{"formula": "Ta₃AgBa₄O₁₂", "sg": "No. 229", "xc": "r²SCAN", "E_form [eV atom⁻¹]": -2.99}
{"formula": "Zr₆SiSb₂", "sg": "No. 174", "xc": "r²SCAN", "volume [Å^3/atom]": 21.9}
{"formula": "NaSiSe₂", "sg": "No. 13", "xc": "r2SCAN+rVV10", "compression modulus [GPa]": 23}
{"formula": "ThGeSe₃", "sg": "No. 11", "case": "(101̄) facet", "xc": "r2SCAN+D4", "E_surf [J/m^2]": 0.25}
{"formula": "Cr₃In₂O₁₂", "sg": "No. 14", "xc": "r²SCAN", "total magnetic moment per atom [μB per atom]": 0.00}
{"formula": "Zr₂Y₂NaKO₈", "sg": "No. 113", "xc": "r²SCAN", "compression modulus [GPa]": 95}
{"formula": "Al₂GaZn₄Li₃Si₁₀S₁₀", "sg": "No. 12", "xc": "r2SCAN+rVV10", "flatness of the crystal's equilibrium form": 2.79, "percentage of total facet area from the dominant form in the equilibrium morphology [%]": 61, "average surface energy of the equilibrium crystal shape [J/m^2]": 0.62}
{"formula": "LiRa2BiSe", "sg": "P63/mmc", "xc": "HSE06", "calculated bandgap energy [eV]": 1.33}
{"formula": "Lu3Hf2N4", "sg": "P-3m1", "xc": "r²SCAN", "E_form [eV atom⁻¹]": -1.82}
{"formula": "Li2GaRhTi2O8", "sg": "Cmc21", "xc": "r²SCAN", "calculated bandgap energy [eV]": 1.46}
{"formula": "Sc6NbTe7I7", "sg": "R32", "xc": "r2SCAN+D4", "remark": "the magnetic order is undecided", "total magnetic moment per atom [μB per atom]": 0.10}
{"formula": "SrCd15Zn16OTe31", "sg": "Cm", "xc": "a learned potential, on a structure that the potential relaxed and DFT didn't", "volume after relaxation with a machine-learning interatomic potential instead of DFT [Å^3/atom]": 30.47, "MLIP formation energy (MLIP-relaxed structure, no DFT relaxation) [eV atom⁻¹]": -0.601, "MLIP energy above competing phases (MLIP-relaxed structure, no DFT relaxation) [meV per atom]": 40}
{"formula": "AuCa₂As", "sg": "No. 11", "xc": "r²SCAN", "crystal density [g/cm³]": 5.92, "energy above the convex hull of competing phases [meV per atom]": 5, "cohesive energy [eV atom⁻¹]": 3.76}
{"formula": "ScF₃", "sg": "No. 62", "xc": "HSE06", "calculated min. direct gap [eV]": 8.38}
{"formula": "Ti₂Dy₂O₇", "sg": "No. 227", "case": "ion: Cu, by: interstitial, directions: 1", "xc": "a search for hops corrected in HSE06 (with a learned potential, which alone relaxed some or all structures)", "HSE06-calculated migration energy E_m of Cu_i along the easiest route [eV]": 1.24}
{"formula": "TiCrNaO₄", "sg": "No. 14", "xc": "HSE06", "calculated bandgap energy [eV]": 3.54}
{"formula": "BeIrTi₂", "sg": "No. 225", "xc": "r²SCAN", "volume [Å^3/atom]": 14.1}
{"formula": "K3TlTiO2F4", "sg": "I4mm", "xc": "r2SCAN+rVV10", "crystal density [g/cm³]": 4.37, "cohesive energy [eV atom⁻¹]": 4.61}
{"formula": "ZnNi₂Zr₃", "sg": "No. 123", "xc": "r²SCAN", "volume [Å^3/atom]": 17.0}
{"formula": "AlGa₇Li₅NaSb₂Te₁₂", "sg": "No. 1", "xc": "r²SCAN", "E_form [eV atom⁻¹]": -0.67}
{"formula": "Zn₃B₂O₆", "sg": "No. 58", "case": "(011) facet", "xc": "r²SCAN", "ionization potential (IP) [eV]": 6.42}
{"formula": "Sc₆GeS₃", "sg": "No. 11", "case": "(103̄) facet", "xc": "r2SCAN+rVV10", "E_surf [J/m^2]": 1.29}
{"formula": "TiCoRu2Al2", "sg": "P-3m1", "xc": "r²SCAN", "total magnetic moment per atom [μB per atom]": 0.00}
{"formula": "Pd₃₅Hf₇Te₁₂", "sg": "No. 139", "xc": "r²SCAN", "E_form [eV atom⁻¹]": -0.64}